First-principles data

Al(N(CH3)2)Cl surface species on RuAl(110) whose outermost layer consists of Al and Ru atoms by rev-vdW-DF2 => shortest Al–Ru bond length between adsorbate and surface 2.41 Å, d_min(Al_ads-Al_surf) 2.96 Å, shortest N–Ru bond length between adsorbate and surface 2.23 Å, aluminum–nitrogen bond length in the adsorbate 1.91 Å, carbon–nitrogen bond length in the adsorbate 1.48 Å, aluminum–chlorine bond length in the adsorbate 2.14 Å